Calculated properties

antifluorite potassium oxide / r2SCAN meta-GGA / mean force-constant self-term for K 47 N/m / mean force-constant self-term for O 53 N/m
Ga3AsTeSe2 (Cm) / r2SCAN + spin-orbit coupling (remark: The undoped crystal's own electrons and holes change the coefficient by 10 μV/K or more up to 10¹⁸ per cm³ at 600 K and up to 10¹⁹ at 900 K, and the second set's often at heavier doping and lower temperature too. Those values, of which some even have their sign reversed, hang on the gap, and on giving electrons and holes the same relaxation time. r2SCAN usually makes a gap too narrow. HSE06 gives these bands a gap of 0.85 eV) / intrinsic Seebeck coefficient at 300 K with DOS scattering -704 μV/K / intrinsic Seebeck coefficient at 600 K with DOS scattering -362 μV/K / intrinsic Seebeck coefficient at 900 K with DOS scattering -245 μV/K